DFT results

[MACE-MPA-0 (machine-learned potential)] TiCo (Pm-3m): volume = 13.3 Å³/atom
[HSE06 hybrid DFT] A15 W3Si: volume = 14.7 Å³/atom
[PET-OMAD-S (machine-learned potential)] WBC (P2/c), 2/2 superlattice: volume = 8.9 Å³/atom
[SevenNet-l3i5 (machine-learned potential)] ZrNi2SiGe (P4/mmm), 2/2 superlattice: volume = 14.5 Å³/atom